Calculations on the NO(a) → N(a) + O(a) dissociation step on the Co/Si-terminated CoSi(100) facet with rev-vdW-DF2 (remark: this method missed its lab check) yield an E_a from the adsorbed reactant of 0.94 eV.
With harmonic transition-state theory on optB88-vdW//rev-vdW-DF2, we obtain for the reaction NH3* + F* → NH2* + HF* on Ir(211) (remark: the same calculation in rev-vdW-DF2 missed its lab check on barriers) a log10 of the site-normalized backward rate constant in s⁻¹ at unit coverages, 300 °C of 7.5.
Calculations on the reaction H(g) + H* → H2(g) (abstraction by a radical) at a surface C atom on H-covered diamond(001)-2×1 (slab model with a 1.01 nm² lateral cell) with RPBE//r²SCAN+rVV10 (remark: not checked against measurements) yield a reactant adsorption energy (negative if bound) of 0.09 eV, an energy change on going from the separated reactants to the separated products of -0.14 eV, a ΔE_rxn from the separated reactants to the adsorbed products, prior to desorption of -0.13 eV and an energy needed to release the adsorbed product into the gas phase of -0.01 eV.
With r²SCAN-D4//ωB97X-D3(BJ), we obtain for gaseous ZrMe⁻ (triplet, anion of: methylzirconium) (remark: the singlet is spin-contaminated, so the true gap is probably about twice this) a S–T gap E_singlet − E_triplet (without ZPVE) of 0.22 eV.
Calculations on rhombohedral InGaZnO4 (R3m) with Nb substituting for 25% of the Ga (3.1×10²¹ dopants per cm³) (layered Ga/Zn ordering, periodically repeated neutral impurities of C_s symmetry, r2SCAN lattice of the pure host crystal, spin-orbit coupling not included) with LAK on r²SCAN geometries (remark: not checked against measurements; another form is close in energy, and other methods may prefer it; one dopant per cell can't show mixed charge states; dopant states pin the Fermi level, so the carrier count is an estimate) yield a number of free electrons donated by each dopant atom of 0.72.
With optB88-vdW//r²SCAN+rVV10, we obtain for the reaction O-[C4H12NSi]* + HfCp2Cl2 → O-Hf(C5H5)2Cl* + [C4H12NSi]Cl (HfCp2Cl2 = dichlorobis(cyclopentadienyl)hafnium) at a full inhibitor layer of bis(dimethylamino)dimethylsilane (bound by SiMe2(NMe2)2 + H* → SiC4H12N* + C2H7N; 1.7 per nm²), less one molecule per cell, on amorphous HfO2 with 6.7 OH/nm² (1.19 nm² of surface per supercell) (remark: not checked against measurements; an unconfirmed saddle; one patch of a glass that a learned potential made) a TS energy relative to separated reactants of 1.02 eV and an E_TS − E_IS, with the adsorbed state as initial state (IS) of 2.58 eV.
With LAK + Boltzmann transport with a constant mean free path, we obtain for intermetallic CaPdPb [P-62m] (r2SCAN-relaxed structure) (remark: the same calculation in r2SCAN missed its lab check) an apparent carrier conc. n_Hall at 295 K (from magnitude of avg. R_H) of 1.29 ×10²² cm⁻³ and a μ_Hall/ℓ (T = 295 K, MFP ℓ in nm) of 2.33 cm²/(V s).
Calculations on O_i defect in amorphous In-Ga oxide, cation ratio In:Ga = 1:5 (site where the 0 charge state forms a peroxide anion, each O coordinated to two Ga, at 1.91 and 2.04 Å for one O and 2.08 and 2.21 Å for the other) with HSE06 (relaxed in HSE06) (remark: a learned potential made the glass; not checked against measurements, and a related check on crystals missed; one site in one model; includes a lasting rearrangement of the glass) yield an effective U of the defect of -0.70 eV.